Calculations on H2PbFe2As2O10 (C2/m) (spins ferromagnetic) with DFT (PBE) yield a formation energy of -1.17 eV/atom.

Calculations on cubic GeTiO₃ with GW (G0W0@LDA) (remark: doubtful: the step to a band edge, which was taken from another method's bands, may not hold here) yield a calculated minimum direct band gap of 3.357 eV.